{"compound": "the gas-phase ligand exchange TiF4 + SiH(CH3)3 → TiHF3 + SiF(CH3)3", "method": "PW6B95-D3(BJ)//ωB97X-D3(BJ)", "remark": "not checked against measurements", "activation enthalpy at 298 K (from separated reactants, singlet path) [kJ/mol]": 82.0}